{"compound": "VPt7", "space_group": "I4/mmm, No. 139", "method": "PBEsol+SOC", "magnetic moment per atom [μ_B/atom]": 0.08}
{"compound": "U2S3OCl4", "space_group": "R3m, No. 160", "method": "HSE06+D3(BJ)", "bulk modulus K [GPa]": 24}
{"compound": "Fe2RhNi9", "space_group": "P4/mmm, No. 123", "system": "neutral Ni vacancy (V_Ni) (site 1 of 4), 48-atom supercell", "method": "PBEsol+DMFT", "maximum PM-phase persistent d-shell moment [μB]": 2.540, "maximum instantaneous local moment of a d shell [μB]": 2.756}
{"compound": "YRe4Si2", "space_group": "P42/mnm", "system": "Pb substituting for Si, 1 in 8", "method": "HSE06", "substitution energy [eV]": 4.15}
{"compound": "NiV2Se6", "space_group": "C2/m", "system": "Hf substituting for V, 1 in 6", "method": "optB88-vdW", "density of states within about 0.4 eV of the Fermi energy [states/eV per atom]": 0.382}
{"compound": "Mo3VS6Se2", "space_group": "Cm, No. 8", "system": "neutral S vacancy (Vac_S) (site 6 of 6), 24-atom supercell", "method": "r2SCAN+D3(BJ)", "density of states within about 0.4 eV of the Fermi energy [states/eV per atom]": 0.249, "spin polarisation near the Fermi level [%]": -0.21, "total spin moment m_s of the cell [μB]": 1.015, "highest spin magnetic moment among all atomic sites [μB]": 0.706}
{"compound": "AgSbS", "space_group": "Pnma, No. 62", "system": "N substitutional on S (N_S), 1-in-8 replacement", "method": "PBEsol", "substitution energy [eV]": 2.49}
{"compound": "lithium cyanide(110)", "space_group": "Pnma, No. 62", "system": "d_slab = 10.1 Å", "method": "HSE06", "surface energy per unit area [J/m²]": 0.22}